DFT results

According to HSE06-D3(BJ)//r2SCAN+rVV10, the reaction AlMe2* → AlMe* + Me* (further dissociation; following AlMe3 → AlMe2* + Me*; the grafted Al is bonded to three N and one Si of the surface) on bare β-Si3N4(0001) (cell area 1.50 nm²) (remark: not checked against measurements; a ligand had already left the adsorbed group, unlike in the equation; a lower path may exist; the starting fragment isn't quite the equation's) has an activation barrier of 1.25 eV and a reverse barrier of 0.85 eV.